the gas-phase dissociation Ru(allyl)(CO)3 → Ru(allyl)(CO)2 + CO
functional: PBE0-D3(BJ)//ωB97X-D3(BJ)
remark: not checked against measurements
bond dissociation energy at 0 K: 1.23 eV